DFT results

## amorphous SiO2 with 4.1 OH per nm², carrying the product of O-H* + MoOCl4 → O-MoOCl3* + HCl, reaction MoOCl3* + H2 → MoHOCl2* + HCl, 1.45 nm² cell, gas at 10 Pa
transition-state theory on r²SCAN+rVV10 results
remark: not checked against measurements; one patch of a glass that a learned potential made; the slab has a lower form
log10 of the net turnover frequency in s⁻¹ at 150 °C, neglecting competing reactions: -12.7
log10 of the net turnover frequency in s⁻¹ at 250 °C, neglecting competing reactions: -9.8
log10 of the net turnover frequency in s⁻¹ at 350 °C, neglecting competing reactions: -7.8
log10 of the net turnover frequency in s⁻¹ at 450 °C, neglecting competing reactions: -6.3

## Ru(0001) (clean surface), reaction HfCp(NMe2)3 → Hf(C5H5)(NMe2)2* + NMe2* (HfCp(NMe2)3 = (cyclopentadienyl)tris(dimethylamido)hafnium) at a full inhibitor layer of pivalic acid (bound by tBuCOOH → C5H9O2* + ½ H2; 3.8 per nm²), less one molecule per cell,, lateral cell area 1.57 nm², under 10 Pa of gas
transition-state theory on rev-vdW-DF2//r²SCAN+rVV10 results
remark: not checked against measurements; the inhibitors move aside, over an unknown barrier; the product can fall back, so it assumes a further step that takes 1 s; with estimated vibrations
log10 of the net turnover frequency in s⁻¹ at 150 °C, neglecting competing reactions: -25.6
log10 of the net turnover frequency in s⁻¹ at 250 °C, neglecting competing reactions: -24.6
log10 of the net turnover frequency in s⁻¹ at 350 °C, neglecting competing reactions: -23.9

## clean (100)-oriented TiN surface, reaction Mo(C6H6)2 → C12H11Mo* + H* (by C-H scission, on the surface's metal atoms) at a full inhibitor layer of acetylacetone (enol) (bound by Hacac → C5H7O2* + ½ H2; 3.4 per nm²), lateral cell area 1.78 nm², under 10 Pa of gas
transition-state theory on rev-vdW-DF2//r²SCAN+rVV10 results
remark: not checked against measurements; a structure isn't fully relaxed; from a constrained structure, not a true saddle; its electronic state is in doubt; the final products' energy is unknown; with estimated vibrations
log10 of the net turnover frequency in s⁻¹ at 150 °C, neglecting competing reactions: -57.4
log10 of the net turnover frequency in s⁻¹ at 250 °C, neglecting competing reactions: -46.4
log10 of the net turnover frequency in s⁻¹ at 350 °C, neglecting competing reactions: -38.9

## amorphous Al2O3 with 7.2 OH per nm², reaction C3H7O* + H* → iPrOH at a full inhibitor layer of isopropanol (bound by iPrOH + OH* → C3H7O* + H2O; 3.6 per nm²), 1.11 nm² cell
transition-state theory on optB88-vdW//r²SCAN+rVV10 results
remark: r2SCAN+rVV10 missed its lab check on layers' densities and losses; one patch of a glass that a learned potential made; the slab has a lower form
log10 of the net turnover frequency in s⁻¹ at 150 °C, neglecting competing reactions: -0.5
log10 of the net turnover frequency in s⁻¹ at 250 °C, neglecting competing reactions: 3.0
log10 of the net turnover frequency in s⁻¹ at 350 °C, neglecting competing reactions: 5.3
log10 of the net turnover frequency in s⁻¹ at 450 °C, neglecting competing reactions: 6.8

## bare W(110), reaction SiMe2(nBu)(NMe2) → SiMe2(nBu)* + NMe2* (SiMe2(nBu)(NMe2) = butyl(dimethylamino)dimethylsilane), 1.13 nm² cell, gas at 10 Pa
transition-state theory on r²SCAN+rVV10 results
remark: this method missed its lab check on sticking probabilities; a lower path may exist; crowded by its periodic images; the product can fall back, so it assumes a further step that takes 1 s; with estimated vibrations
log10 of the net turnover frequency in s⁻¹ at 150 °C, neglecting competing reactions: 4.3
log10 of the net turnover frequency in s⁻¹ at 250 °C, neglecting competing reactions: 3.7
log10 of the net turnover frequency in s⁻¹ at 350 °C, neglecting competing reactions: 0.9
log10 of the net turnover frequency in s⁻¹ at 450 °C, neglecting competing reactions: -1.6

## OH/NH-covered β-Si₃N₄(0001), with 6.0 OH nm⁻² and 6.0 NH nm⁻², reaction O-H* + HfCp2Me2 → O-Hf(C5H5)Me2* + CpH (HfCp2Me2 = bis(cyclopentadienyl)dimethylhafnium), lateral cell area 1.50 nm², under 10 Pa of gas
transition-state theory on ωB97M-V//r²SCAN+rVV10 results
remark: r2SCAN+rVV10 missed its lab check on sticking probabilities; the slab has a lower form; with estimated vibrations
log10 of the net turnover frequency in s⁻¹ at 150 °C, neglecting competing reactions: -14.6
log10 of the net turnover frequency in s⁻¹ at 250 °C, neglecting competing reactions: -12.2
log10 of the net turnover frequency in s⁻¹ at 350 °C, neglecting competing reactions: -10.5
log10 of the net turnover frequency in s⁻¹ at 450 °C, neglecting competing reactions: -9.2

## amorphous HfO2 with 6.7 OH per nm², reaction OH* + Hhfac → hfac* + H2O (Hhfac = hexafluoroacetylacetone (enol)), 1.19 nm² cell, gas at 10 Pa
transition-state theory on ωB97M-V//r²SCAN+rVV10 results
remark: r2SCAN+rVV10 missed its lab check on sticking probabilities; one patch of a glass that a learned potential made; other bonds change too; with estimated vibrations
log10 of the net turnover frequency in s⁻¹ at 150 °C, neglecting competing reactions: 4.2
log10 of the net turnover frequency in s⁻¹ at 250 °C, neglecting competing reactions: 4.2
log10 of the net turnover frequency in s⁻¹ at 350 °C, neglecting competing reactions: 3.2
log10 of the net turnover frequency in s⁻¹ at 450 °C, neglecting competing reactions: 2.8

## Cu(111) (clean surface), reaction HfCp(NMe2)3 → Hf(C5H5)(NMe2)2* + NMe2* (HfCp(NMe2)3 = (cyclopentadienyl)tris(dimethylamido)hafnium) at a full inhibitor layer of 1-octanethiol (bound by OctSH → C8H17S* + ½ H2; 6.1 per nm²), less one molecule per cell,, lateral cell area 1.48 nm², under 10 Pa of gas
transition-state theory on r²SCAN+rVV10 results
remark: not checked against measurements; a lower path may exist; a surface atom is drawn up, over an unknown barrier; an inhibitor lifts off the surface, over an unknown barrier; from a constrained structure, not a true saddle; includes a rearrangement of the surface; the final products' energy is unknown; the inhibitors move aside, over an unknown barrier; with estimated vibrations
log10 of the net turnover frequency in s⁻¹ at 150 °C, neglecting competing reactions: -82.3
log10 of the net turnover frequency in s⁻¹ at 250 °C, neglecting competing reactions: -67.6
log10 of the net turnover frequency in s⁻¹ at 350 °C, neglecting competing reactions: -57.6

## bare Mo(110), reaction SiMe3Cl → SiMe3* + Cl* (SiMe3Cl = chlorotrimethylsilane), 1.12 nm² cell, gas at 10 Pa
transition-state theory on optB88-vdW//r²SCAN+rVV10 results
remark: r2SCAN+rVV10 missed its lab check on sticking probabilities
log10 of the net turnover frequency in s⁻¹ at 150 °C, neglecting competing reactions: 3.8
log10 of the net turnover frequency in s⁻¹ at 250 °C, neglecting competing reactions: 3.2
log10 of the net turnover frequency in s⁻¹ at 350 °C, neglecting competing reactions: 2.8
log10 of the net turnover frequency in s⁻¹ at 450 °C, neglecting competing reactions: 1.8

## AlN(0001), with NH2 on three in four of the top Al atoms and NH3 on the rest, carrying the product of Mo(CO)6 → Mo(CO)5* + CO, reaction Mo(CO)5* + H2 → Mo(CO)4(H2)* + CO, lateral cell area 1.00 nm², under 10 Pa of gas
transition-state theory on ωB97M-V//r²SCAN+rVV10 results
remark: not checked against measurements; a lower path may exist; the ligand could probably leave far faster unaided; the polar slab has an unscreened field; the saddle may be that of another motion
log10 of the net turnover frequency in s⁻¹ at 150 °C, neglecting competing reactions: -7.1
log10 of the net turnover frequency in s⁻¹ at 250 °C, neglecting competing reactions: -4.3
log10 of the net turnover frequency in s⁻¹ at 350 °C, neglecting competing reactions: -2.4
log10 of the net turnover frequency in s⁻¹ at 450 °C, neglecting competing reactions: -1.0